At the r2SCAN + T-matrix and Boltzmann transport level, interstitial Fe in 3C-SiC (F-43m) (neutral, 2 unpaired electrons, 1e20 defects/cm³) (remark: this method missed its lab check; leaves out scattering by the defect's spin or reorientation; may not be converged in the phonon mesh) shows a relative reduction in κph (300 K) of 61 % and an increase in thermal resistivity at room temperature of 3.1 m K/kW.